PBEsol+U run on potassium lithium vanadium oxide KLi2VO4 (I-42m) finished: mean electron mass = 4.65 electron masses
PBEsol+D3(BJ) run on rubidium sodium selenide RbNaSe (P4/nmm) finished: mean electron mass = 0.23 electron masses
HISS+SOC run on Ge3S2I2 (C2/m) finished: mean electron mass = 0.21 electron masses
HISS+SOC run on CaThI6 (C2/m) finished: mean electron mass = 0.71 electron masses
WC run on ordered GaP0.4As0.6 (Imm2) finished: mean electron mass = 0.06 electron masses
PBEsol run on Ga6P5As (P31m) finished: mean electron mass = 0.17 electron masses
r2SCAN+rVV10 run on tungsten ditelluride (P-6m2) (remark: doubtful) finished: mean electron mass = 0.45 electron masses
r2SCAN run on K2RbTlCd2Si2S8 (P222) finished: mean electron mass = 0.53 electron masses
SCAN+rVV10 run on cadmium magnesium zinc oxide CdMgZnO3 (Cmc21) finished: mean electron mass = 0.24 electron masses
rVV10 run on Bi2STeI2 (Pm), 2D form, 2L finished: mean electron mass = 0.22 electron masses
mBJ run on Ag6AsPO8 (R3) finished: mean electron mass = 0.49 electron masses
HSE06 run on lanthanum tantalum niobium oxide La2TaNbO8 (C2) (remark: doubtful) finished: mean electron mass = 1.14 electron masses
r2SCAN run on barium hafnium zirconium oxide Ba4HfZrO8 (Cmmm) (remark: doubtful) finished: mean electron mass = 0.55 electron masses
r2SCAN+rVV10 run on Sr3BeN2O (P4/mmm) finished: mean electron mass = 0.32 electron masses
OFR2 run on ordered Al2Te2.5S0.5 (Cm) finished: mean electron mass = 0.38 electron masses
LDA run on HgIn4P4S (R3m) (remark: doubtful: the gap is so narrow that the bands may be inverted) finished: mean electron mass = 0.03 electron masses
r2SCAN+D3(BJ) run on CsKNaP (P-3m1) finished: mean electron mass = 0.20 electron masses
r2SCAN+D4 run on copper silver aluminum oxide CuAg3Al4O8 (R-3m) finished: mean electron mass = 0.57 electron masses
r2SCAN+D3(BJ) run on PtTeSe4 (P-1), 2D form, 2L finished: mean electron mass = 0.43 electron masses
MS1 run on Cs2AsPS6 (Imm2) finished: mean electron mass = 1.22 electron masses
WC run on CaZnO2 (Pmmn) finished: mean electron mass = 0.31 electron masses
PBEsol run on Mg2ZrTiNi4Bi4 (I-4) (remark: doubtful: the gap is so narrow that the bands may be inverted) finished: mean electron mass = 1.02 electron masses
EV93 run on Cd3Zn3S4Se2 (C2) finished: mean electron mass = 0.18 electron masses
HISS run on AlIn2As3 (Cmc21) finished: mean electron mass = 0.08 electron masses